Computed values

r2SCAN+rVV10 predicts that Pa3IBr7 (P3m1, trigonal) has a hole mass (in the ab plane) of 2.0 m_e and a hole mass (along c) of 14 m_e.
r2SCAN predicts that Rb2AuNpO6 (I4/mmm) has a hole mass (in the ab plane) of 0.81 m_e.